## clean (100) surface of cubic TaN after uptake of 20.8 O atoms/nm², 0.77 nm² slab cell
r2SCAN+rVV10 results
remark: a rebuilt layer, which a real surface needn't reach; r2SCAN+rVV10's magnetism here may be an artefact; the slab may be too thin; the starting surface has a lower form
mean Bader charge (added O bonded to 2 Ta, with at least one of those over 0.6 Å above it): -1.15 e
mean O-Ta bond length (added O bonded to 2 Ta, with at least one of those over 0.6 Å above it): 1.909 Å

## a rearranged form of bare monoclinic HfO2(001), after adsorbing 8.5 HCl per nm², 1.05 nm² cell
r2SCAN+rVV10 results
remark: a rebuilt layer, which a real surface needn't reach
mean Bader charge (added Cl bonded to 1 Hf): -0.69 e
mean Cl-Hf bond length (added Cl bonded to 1 Hf): 2.523 Å

## bixbyite In₂O₃(111) slab with 4.5 H adatoms per nm² on its originally bare surface, 1.78 nm² slab cell
r2SCAN+rVV10 results
remark: a rebuilt layer, which a real surface needn't reach; electrons probably enter the slab's conduction band, so it's sensitive to the cell and method
mean Bader charge (added H bonded to 1 O): 0.58 e
mean H-O bond length (added H bonded to 1 O): 0.965 Å

## originally pristine β-phase Si₃N₄(101̄0) surface that has adsorbed 4.5 HCl per square nanometer, 1.32 nm² slab cell
r2SCAN+rVV10 results
remark: a rebuilt layer, which a real surface needn't reach
mean Bader charge (added Cl bonded to 1 Si): -0.79 e
mean Cl-Si bond length (added Cl bonded to 1 Si): 2.056 Å

## O-covered Cu(111) at a coverage of 9.1 O atoms/nm², starting from the clean surface, 0.66 nm² slab cell
r2SCAN+rVV10 results
remark: a rebuilt layer, which a real surface needn't reach
mean Bader charge (added O bonded to 4 Cu, with at least one of those over 0.6 Å above it): -1.11 e
mean O-Cu bond length (added O bonded to 4 Cu, with at least one of those over 0.6 Å above it): 1.925 Å

## germanium (100) surface, initially bare with p(2×2) buckled dimers, after adsorption of 0.8 × 10¹⁴ HCl molecules/cm², 1.28 nm² slab cell
r2SCAN+rVV10 results
mean Bader charge (added H bonded to 1 Ge): -0.29 e
mean H-Ge bond length (added H bonded to 1 Ge): 1.537 Å

## originally bare a-InGaZnO₄ slab with 6.0 S atoms/nm² substituted on O sites, 1.16 nm² slab cell
r2SCAN+rVV10 results
remark: a rebuilt layer, which a real surface needn't reach; one patch of a glass that a learned potential made
mean Bader charge (added S bonded to 1 Ga and 2 In): -0.92 e
mean S-In bond length (added S bonded to 1 Ga and 2 In): 2.614 Å
mean S-Ga bond length (added S bonded to 1 Ga and 2 In): 2.255 Å

## F-covered InP(110) at a coverage of 1.4 F atoms/nm², starting from the clean surface, 1.47 nm² slab cell
r2SCAN+rVV10 results
mean Bader charge (added F bonded to 1 P): -0.82 e
mean F-P bond length (added F bonded to 1 P): 1.620 Å

## O-covered Pt(111) at a coverage of 11.2 O atoms/nm², starting from the clean surface, 0.80 nm² slab cell
r2SCAN+rVV10 results
remark: a rebuilt layer, which a real surface needn't reach; r2SCAN+rVV10's magnetism here may be an artefact
mean Bader charge (added O bonded to 3 Pt): -0.77 e
mean O-Pt bond length (added O bonded to 3 Pt): 2.007 Å

## silicon (110) surface, fully hydrogen-terminated with one H per top Si atom, after adsorbing 1.6 HF per nm², 1.25 nm² slab cell
r2SCAN+rVV10 results
remark: a rebuilt layer, which a real surface needn't reach
mean Bader charge (added H bonded to 1 Si): -0.66 e
mean H-Si bond length (added H bonded to 1 Si): 1.483 Å

## hydroxylated MgO(111), with 13.1 bridging OH per nm², after replacing 1.1 OH per nm² by Cl, 0.92 nm² cell
r2SCAN+rVV10 results
mean Bader charge (added Cl bonded to 3 Mg): -0.88 e
mean Cl-Mg bond length (added Cl bonded to 3 Mg): 2.621 Å

## O-covered Rh(100) at a coverage of 3.5 O atoms/nm², starting from the clean surface, 1.15 nm² slab cell
r2SCAN+rVV10 results
remark: its electronic state is in doubt
mean Bader charge (added O bonded to 4 Rh): -0.86 e
mean O-Rh bond length (added O bonded to 4 Rh): 2.124 Å

## rearranged F-containing amorphous SiO₂ after adsorption of 2.8 HF/nm², 1.45 nm² slab cell
r2SCAN+rVV10 results
remark: a rebuilt layer, which a real surface needn't reach; one patch of a glass that a learned potential made
mean Bader charge (added H bonded to 1 O): 0.63 e
mean H-O bond length (added H bonded to 1 O): 0.969 Å

## rearranged clean β-Ga₂O₃(010) + 0.7 adsorbed HBr per nm², 1.37 nm² slab cell
r2SCAN+rVV10 results
mean Bader charge (added H bonded to 1 O): 0.63 e
mean H-O bond length (added H bonded to 1 O): 0.964 Å

## initially clean rutile SnO₂(110) with 2.3 adsorbed HCl molecules per nm², 1.29 nm² slab cell
r2SCAN+rVV10 results
remark: sensitive to the slab's thickness
mean Bader charge (added H bonded to 1 O): 0.62 e
mean H-O bond length (added H bonded to 1 O): 0.978 Å

## F-covered AlN(101̄0) at a coverage of 13.0 F atoms/nm², starting from the clean surface, 0.93 nm² slab cell
r2SCAN+rVV10 results
remark: a rebuilt layer, which a real surface needn't reach; not fully relaxed
mean Bader charge (added F bonded to 2 Al): -0.91 e
mean F-Al bond length (added F bonded to 2 Al): 1.811 Å

## hydroxylated monoclinic ZrO2(-111), with 4.5 bridging OH per nm², after adsorbing 0.8 HF per nm², 1.33 nm² cell
r2SCAN+rVV10 results
remark: a rebuilt layer, which a real surface needn't reach
mean Bader charge (added H bonded to 1 O): 0.61 e
mean H-O bond length (added H bonded to 1 O): 0.966 Å

## hydroxylated α-Al₂O₃(0001) with 15.3 bridging OH/nm², after substitution of 10.2 OH/nm² by Cl, 1.37 nm² slab cell
r2SCAN+rVV10 results
remark: a rebuilt layer, which a real surface needn't reach
mean Bader charge (added Cl bonded to 1 Al): -0.81 e
mean Cl-Al bond length (added Cl bonded to 1 Al): 2.107 Å

## hydroxylated bixbyite Y2O3(111), with 3.1 bridging OH per nm², after adsorbing 1.0 HF per nm², 1.94 nm² cell
r2SCAN+rVV10 results
mean Bader charge (added H bonded to 1 O): 0.55 e
mean H-O bond length (added H bonded to 1 O): 0.960 Å

## Cl-covered W(110) at a coverage of 3.5 Cl atoms/nm², starting from the clean surface, 0.85 nm² slab cell
r2SCAN+rVV10 results
mean Bader charge (added Cl bonded to 3 W): -0.64 e
mean Cl-W bond length (added Cl bonded to 3 W): 2.552 Å

## Cl-terminated Si₀.₅Ge₀.₅(100)-(2×1) (one Cl per dimer atom) after adsorption of 0.8 O atoms/nm², 1.23 nm² slab cell
r2SCAN+rVV10 results
remark: a rebuilt layer, which a real surface needn't reach; one random arrangement of the alloy
mean Bader charge (added O bonded to 2 Si): -1.69 e
mean O-Si bond length (added O bonded to 2 Si): 1.637 Å

## Cl-covered NiAl(110) at a coverage of 4.3 Cl atoms/nm², starting from the clean surface, 0.92 nm² slab cell
r2SCAN+rVV10 results
mean Bader charge (added Cl bonded to 1 Al and 1 Ni): -0.74 e
mean Cl-Ni bond length (added Cl bonded to 1 Al and 1 Ni): 2.376 Å
mean Cl-Al bond length (added Cl bonded to 1 Al and 1 Ni): 2.292 Å

## initially bare Al(110), after adsorbing 4.4 O per nm², 0.90 nm² cell
r2SCAN+rVV10 results
remark: a rebuilt layer, which a real surface needn't reach
mean Bader charge (added O bonded to 3 Al): -1.78 e
mean O-Al bond length (added O bonded to 3 Al): 1.842 Å

## initially clean wurtzite ZnO(101̄0) surface after adsorption of 6.0 HF molecules per nm², 1.34 nm² slab cell
r2SCAN+rVV10 results
remark: a rebuilt layer, which a real surface needn't reach
mean Bader charge (added F bonded to 1 Zn): -0.78 e
mean F-Zn bond length (added F bonded to 1 Zn): 1.913 Å